Calculated properties

La2YPt2AgIn3 in Amm2 was studied in DFT (r2SCAN), where its average QTAIM charge of La equals 1.49 e, its average QTAIM charge of Y equals 1.73 e, its average QTAIM charge of Pt equals -1.71 e, its average QTAIM charge of Ag equals -0.85 e and its average QTAIM charge of In equals -0.15 e. LaNb2O6 in C2/m was studied in DFT (r2SCAN), where its average QTAIM charge of La equals 2.27 e, its average QTAIM charge of Nb equals 2.67 e and its average QTAIM charge of O equals -1.27 e.